Crystal & Space group & System & Functional & Remark & Result \\
\hline
ordered Hf₀.₅Zr₀.₅O₂ & Pc & interstitial N atom, polar orthorhombic phase, Hf and Zr in alternate (001) planes, charge 0, at a 3-fold site of O, C1 symmetry & RPBE at r2SCAN's lattice & - & nitrogen–oxygen bond distance in the defect center 1.358 Å \\
monoclinic HfO2 & P21/c & N on O's site, charge +2, at a 3-fold site of O, C1 symmetry & r2SCAN meta-GGA & - & nitrogen–oxygen bond distance in the defect center 1.405 Å; net integrated spin magnetization 1 μ_B \\
low quartz (SiO₂) & - & complex of Zr replacing Si and N replacing O, charge +1, C1 symmetry & HSE06 at r2SCAN's lattice & the structure may be metastable in r2SCAN & nitrogen–oxygen bond distance in the defect center 1.437 Å \\
bixbyite In₂O₃ & - & interstitial N atom, charge +1, C1 symmetry & RPBE at r2SCAN's lattice & - & nitrogen–oxygen bond distance in the defect center 1.262 Å \\
β-Ga2O3 & C2/m & Li on Ga's site next to N on O's site, charge 0, at a 6-fold site of Ga and a 3-fold site of O, C1 symmetry & HSE06 at r2SCAN's lattice & - & nitrogen–oxygen bond distance in the defect center 1.349 Å; ⟨d(Li–O)⟩ over 2 O neighbors of the defect Li 1.957 Å \\